Computed values

## Mg2Sc2Pd3Pt9 in I4/mmm, No. 139
r2SCAN+SOC results
N(E) within ~0.4 eV of EF: 0.767 states/eV per atom

## Y4HfZrC6 in C2/m, No. 12
PET-MAD-S 1.6 (machine-learned potential) results
V/N: 15.2 Å3/atom

## (1 0 0)-oriented LaAg2Al2 surface in I4/mmm, No. 139, 4.5 Å thick film
r2SCAN+D4 results
computed bandgap energy: 0.00 eV

## Cr4InAlC2 in P-6m2
DFT-PBEsol results
N(E) within ~0.2 eV of EF: 0.888 states/eV per atom
Hill shear modulus: 124.2 GPa
E_VRH: 305.9 GPa
single-crystal elastic constant C11: 358.2 GPa
single-crystal elastic constant C12: 94.61 GPa
single-crystal elastic constant C13: 114.7 GPa

## La5Ag2Zn in I4/mcm, No. 140, neutral V_{Zn} defect, simulation box of 32 atoms
DFT-r2SCAN results
N(E) within ~0.4 eV of EF: 1.123 states/eV per atom

## Ti3ZnCN in P-3m1
vdW-DF2 results
N(E) within ~0.4 eV of EF: 0.514 states/eV per atom

## (1 0 0)-oriented NaHgPS4 surface in I-4, No. 82, 9.5 Å thick film
DFT-PBEsol results
average nearest-neighbor distance: 2.193 Å
slab thickness d between the centres of the outermost atoms: 8.534 Å
shortest interatomic distance d_min: 1.975 Å

## Hf2CSn in R-3m, No. 166
optB88-vdW results
N(E) within ~0.4 eV of EF: 0.447 states/eV per atom

## monoclinic YbHO2
DFT-PBEsol results
bulk modulus K: 130 GPa

## ZrSnTe2S2, sheet
DFT-PBEsol results
remark: doubtful
E_vac − EF: 5.45 eV

## diiron silicide in P-3m1, No. 164
DFT-r2SCAN results
remark: doubtful
N(E) within ~0.4 eV of EF: 0.416 states/eV per atom
degree of spin polarisation around EF: 40.52 %
highest spin magnetic moment among all atomic sites: 2.767 μB

## (10-10)-oriented BaRh2In surface in R-3m, No. 166, 8.0 Å thick film
DFT-r2SCAN results
E_vac − EF: 3.31 eV

## (11-20)-oriented Al4PAsSb2 surface in P3m1, No. 156, 10.3 Å thick film
DFT-HSE06 results
computed minimum direct band gap: 1.801 eV

## ZrNb3CN3 in P3m1, No. 156, neutral V_{C} defect, simulation box of 32 atoms
DFT-r2SCAN results
N(E) within ~0.4 eV of EF: 0.363 states/eV per atom

## ZrV3C4 in R-3m, N substituting for C (next to 6 V), 1 in 16
PBEsol+DMFT results
maximum dynamically screened moment of a d shell in the paramagnetic state: 0.172 μB
largest instantaneous d-shell magnetic moment: 1.746 μB

## wurtzite cadmium(II) selenide in P63mc, No. 186, C_{Se} defect, 1 in every 18 substituted
DFT-HSE06 results
computed E_LUMO − E_HOMO: 0.806 eV
total spin magnetic moment of the cell: 2 μB
highest spin magnetic moment among all atomic sites: 0.644 μB